Task: estimate the vdW-DF-C09 result for Mg2Hg2ZnTe5 (I-4m2).
Answer: harmonic mean of the directional hole effective masses 0.199 mₑ